Computed values

Formula & Case & Theory & Remark & Shortest C–Si bond length between adsorbate and surface [Å] & Shortest N–Si bond length between adsorbate and surface [Å] & max. C-C bond length (adsorbate) [Å] & Longest Ni-N bond length in the adsorbate [Å] & Longest C-N bond length in the adsorbate [Å] \\
\hline
Ni(iPr-dad)2 adsorbed on Ni/Si-terminated NiSi(111) precovered with 0.6 iPr-dad per nm² & 1.54 nm² cell, iPr-dad: 1,4-diisopropyl-1,4-diazabutadiene & rev-vdW-DF2 & the layer rearranges into a higher form than its reference, and a lower one may exist & 2.03 & 1.91 & 1.54 & 2.18 & 1.52 \\